| crystal | symmetry | theory | result |
|---|---|---|---|
| La4Ti3O8S4 | C2 | r2SCAN meta-GGA | formation energy per atom -3.17 eV/atom |
| HfNbCAs | P-3m1 | r2SCAN meta-GGA | Fermi-level DOS including spin-orbit effects 0.16 per eV per atom |
| TlSnBr2F | P21/m, No. 11 | r²SCAN+rVV10 | conduction-band effective mass 0.42 m0 |
| Cs2AcIO6 | R-3m, No. 166 | r2SCAN meta-GGA | average net Bader charge per Cs atom 0.87 e; average net Bader charge per Ac atom 2.30 e; average net Bader charge per I atom 3.61 e; average net Bader charge per O atom -1.27 e |
| RbS2 | I-42d, No. 122 | r²SCAN+rVV10 shifted to the HSE06 gap | n_o(589 nm) 2.08; n_c(589 nm) 1.86 |
| KPbVCl6 | P312, No. 149 | HSE06 hybrid DFT | calculated E_g 2.44 eV |
| Ca6Ni5O15 | P21, No. 4 | r²SCAN+U | electron mass in a direction 21° away from the perpendicular to the b–c plane 8.6 m0; effective electron mass in the b direction 14 m0; effective mass of electrons at an angle of 21° to the crystallographic c axis 16 m0 |
| Y6AuSb2 | P-62m, No. 189 | r²SCAN+rVV10 | yttrium 4d density of states at the Fermi energy per eV per yttrium atom 0.75; gold 5d density of states at the Fermi energy per eV per gold atom 0.083; antimony 5s density of states at the Fermi energy per eV per antimony atom 0.013; antimony 5p density of states at the Fermi energy per eV per antimony atom 0.093 |